First-principles data

DFT (r2SCAN) predicts that BaNiRh2 (#160) has a d ln μ/d ln V of the magnetic moment μ of 2.38 and a B of 76.2 GPa. DFT (r2SCAN) predicts that LaY2Al (#38) has a Bader partial charge averaged over La sites of 0.34 e, a Bader partial charge averaged over Y sites of 0.85 e and a Bader partial charge averaged over Al sites of -2.04 e. DFT (r2SCAN) predicts that Y3Ni3Si (#12) has an optical reflectivity R at 450 nm of 51 %, an optical reflectivity R at 550 nm of 55 %, an optical reflectivity R at 633 nm of 56 % and an optical reflectivity R at 650 nm of 56 %. DFT (r2SCAN) predicts that Sc4CN (P2/m) has an absorption cross section per particle volume (C_abs/V) for a small sphere immersed in water, 400 to 700 nm of 17 μm²/μm³ and an absorption cross section per particle volume (C_abs/V) for a small sphere immersed in water, 700 to 1350 nm of 9.8 μm²/μm³.